Within rVV10, NbW3S6Te2 (P3m1) is found to have a N(E) within ~0.4 eV of EF of 0.300 states/eV per atom.

A nanosheet of AlB3N2P2 (Cm) (2 layers) was studied in TASK (remark: doubtful), where its IP equals 5.26 eV.

The (100) surface of In4AlP2Sb3 (C2) (4.9 Å film) was studied in PBEsol, where its IP equals 4.47 eV.

Within r²SCAN, a neutral Ba vacancy in Ba2Pd4ZnIn3 (C222) (30-atom cell) is found to have a mean radial shift ⟨Δr⟩ of the defect's first neighbours (negative if inward) of -0.040 angstrom and a max. displacement of host atoms of 0.613 angstrom.

Within PBEsol, a (110)-cut slab of NbRuRhAl (about 8 Å thick, with Ti for the outermost Al) is found to have a mean nearest-neighbour (NN) spacing of 2.561 angstrom, a vertical height h between the lowest and highest atoms of 6.613 angstrom and a nearest-neighbor distance between a substituted site and the rest of the film of 2.594 angstrom.

The point defect Ge(Mn) (q = 0) (next to 8 Mn and 4 Si) in ordered Mn3Ge0.5Si0.5 (P4/mmm) (32-atom cell) was studied in r²SCAN (remark: doubtful: the cells may be in different spin or electronic states, so their differences needn't come from the stated change), where its mean radial shift ⟨Δr⟩ of the defect's first neighbours (negative if inward) equals 0.006 angstrom and its max. displacement of host atoms equals 0.127 angstrom.

The (10-10) surface of Sc6Zr2Ag (P-62m) (21.8 Å film) was studied in HSE06, where its WF equals 3.60 eV.

Within r²SCAN, the (101) surface of Fe5Co4Pd (P4/m) (10.4 Å film) is found to have a net magnetization of 2.31 Bohr magnetons per atom.